According to SevenNet-l3i5 (machine-learned potential), CsLiO<sub>6</sub>Ta<sub>2</sub> [P4/mmm] has a formation energy of -2.46 eV per atom.
At the DFT (LDA) level, Pt<sub>4</sub>S<sub>3</sub>Se<sub>5</sub> [P3m1] (P3m1 ordering, 38% unlike pairs) (remark: doubtful: it includes the strain energy of another functional's geometry) shows a formation energy of -0.43 eV per atom.
At the DFT (PBE) level, C<sub>3</sub>Nb<sub>2</sub>Ta [Cm] (remark: doubtful: it includes the strain energy of another functional's geometry) shows a formation energy of -0.54 eV per atom.
At the PET-OMat-S (machine-learned potential) level, PdRu [P4/mmm] shows a formation energy of 0.27 eV per atom.
According to SevenNet-0 (machine-learned potential), BaO<sub>6</sub>SrTi<sub>2</sub> [I4mm] has a formation energy of -3.15 eV per atom.
At the DFT (r2SCAN) level, ZrSi3O8 [P3m1] (remark: doubtful: it includes the strain energy of another functional's geometry) shows a formation energy of -3.08 eV per atom.
According to DFT (PBE), AuIn [P4/mmm] has a formation energy of -0.12 eV per atom. As measured, AuIn (phase not stated) has a formation enthalpy of -10.8 kcal/mol (298.15 K).
According to SevenNet-l3i5 (machine-learned potential), CrGaMn<sub>2</sub>N [P4<sub>2</sub>/mmc] has a formation energy of -0.37 eV per atom.
According to DFT (PBEsol), BaGa2H2 [P-3m1] has a formation energy of -0.51 eV per atom.
At the DFT (PBEsol) level, NPt<sub>3</sub> [P6<sub>3</sub>22] shows a formation energy of 0.65 eV per atom.
According to PET-OMat-S (machine-learned potential), AlAsGaSb [Pmm2] has a formation energy of -0.25 eV per atom.
At the DFT (PBE) level, C<sub>2</sub>SiZr [P-4m2] (remark: doubtful: it includes the strain energy of another functional's geometry) shows a formation energy of 0.04 eV per atom.
According to DFT (PBE), O<sub>6</sub>SnSr<sub>2</sub>Ti [P4/mmm] has a formation energy of -2.66 eV per atom.
According to rev-vdW-DF2, WTiS2Se2 [P3m1] has a formation energy of -0.89 eV per atom.
According to DFT (PBEsol), Cu<sub>7</sub>InO<sub>4</sub> [P2/m] has a formation energy of -0.42 eV per atom.
At the DFT (PBE) level, Hf6AlSiC4 [P-6m2] shows a formation energy of -0.88 eV per atom.